Calculated properties

formula  case  method  remark  post-reaction HOMO level of the slab relative to E_vac (any gaseous by-product removed) [eV]  slab LUMO energy relative to vacuum after the reaction step (any gaseous product removed) [eV]  change in slab dipole per cell along the outward normal from before to after the step, once any volatile product has left [e Å]
(101) face of α-cristobalite (SiO2) bearing 4.9 single silanols (≡Si–OH) per square nanometre  reaction La-O-H* + GaMe3 → La-O-GaMe2* + CH4 (next cycle's ligand exchange; following O-H* + LaCp3 → O-La(C5H5)2* + CpH and then O-La(C5H5)2* + H2O → O-La(C5H5)(OH)* + CpH and then O-La(C5H5)(OH)* + H2O → O-La(OH)2* + CpH; the grafted La is bonded to two O and two OH of the surface), A_cell = 1.63 nm²  r²SCAN+rVV10  the starting surface has a lower form  -6.11  -1.29  0.09
hydroxylated α-Al2O3(0001) with 15.3 bridging OH per nm²  reaction O-H* + Al(OMe)3 → O-Al(OMe)2* + MeOH (first ligand exchange), A_cell = 1.37 nm²  r²SCAN+rVV10  -  -5.79  -0.86  -0.49